Calculated properties

- Mg2MnSe3 (Imm2): r2SCAN+rVV10 and HSE06 highest longitudinal-optic (LO) polar mode frequency 335 cm-1
- wolframite-type nickel molybdate (P2/c): PBEsol+U highest longitudinal-optic (LO) polar mode frequency 873 cm-1
- zinc nitrate (R-3): r2SCAN highest longitudinal-optic (LO) polar mode frequency 1485 cm-1
- ordered HfSe0.5S1.5 (P-3m1): r2SCAN and r2SCAN+rVV10 highest longitudinal-optic (LO) polar mode frequency 319 cm-1
- TlCuHfSe3 (Cmcm): r2SCAN highest longitudinal-optic (LO) polar mode frequency 220 cm-1
- CaNi2O4 (P2/c): r2SCAN+U and HSE06 highest longitudinal-optic (LO) polar mode frequency 686 cm-1
- CaCuGe2O6 (C2/c): r2SCAN and HSE06 highest longitudinal-optic (LO) polar mode frequency 873 cm-1
- CaMn3(P2O7)2 (P21/c): r2SCAN+U and HSE06 highest longitudinal-optic (LO) polar mode frequency 1230 cm-1
- SrGeSe2 (Pmc21): r2SCAN and r2SCAN+rVV10 highest longitudinal-optic (LO) polar mode frequency 265 cm-1
- fluorite-type strontium chloride (Fm-3m): r2SCAN and r2SCAN+rVV10 highest longitudinal-optic (LO) polar mode frequency 233 cm-1 [observed: zone-centre LO phonon 243 cm⁻¹ (fluorite)]
- AgBiSF2 (Cmcm): r2SCAN highest longitudinal-optic (LO) polar mode frequency 393 cm-1
- pyrochlore calcium pyroantimonate: r2SCAN highest longitudinal-optic (LO) polar mode frequency 780 cm-1